Computed values

SnGeSi2O8 (Pm) | SevenNet-l3i5 (machine-learned potential) | lowest optical phonon at the zone centre (negative if imaginary): 147.7 cm⁻¹
Ca2ZnO2Cl2 (I4/mmm), at p = 10 GPa | PET-OMAD-S (machine-learned potential) | lowest optical phonon at the zone centre (negative if imaginary): 121.0 cm⁻¹
hcp copper (P6_3/mmc) | PBE | lowest optical phonon at the zone centre (negative if imaginary): 107.9 cm⁻¹
hexagonal close-packed iridium | PBE | lowest optical phonon at the zone centre (negative if imaginary): 122.1 cm⁻¹